| crystal | symmetry | system | method | result |
|---|---|---|---|---|
| titanium vanadium oxide TiV2O3 | P-3m1 | - | DFT (r2SCAN) | formation energy -2.3 eV/atom |
| (210) Mg4MnTe4S surface | I-4 | - | r²SCAN+rVV10 | ionization energy 5.8 eV |
| tantalum sulfide TaS3 | Pnma | - | vdW-DF3-opt2 | formation energy -0.9 eV/atom |
| LiNiGaAl | F-43m | - | DFT (r2SCAN) | formation energy -0.4 eV/atom |
| TiGeO4 | P21/c | - | hybrid DFT (HSE06) | calculated band gap 3.2 eV |
| calcium gallium nitride CaGa2N2 | P63/mmc | - | hybrid DFT (HSE06) | calculated band gap 2.4 eV |
| CsYAgTe3 | Cmcm | (130) surface | r²SCAN+rVV10 | surface energy 0.4 J/m2 |
| magnesium zirconium nitride MgZr4N6 | C2/m | temperature: 300 | Boltzmann equation in r²SCAN | mean lattice thermal conductivity at 300 K by the Boltzmann equation in r2SCAN 9.53 W/(m K); lattice thermal conductivity in its worst direction at 300 K by the Boltzmann equation in r2SCAN 7.21 W/(m K); ratio of the best direction's lattice thermal conductivity to the worst's at 300 K by the Boltzmann equation in r2SCAN 1.92; mean width of the phonons, as a share of their frequency, at 300 K by the Boltzmann equation in r2SCAN 1.97 %; share of the lattice thermal conductivity that is tunnelling between modes at 300 K by the Boltzmann equation in r2SCAN 4.66 % |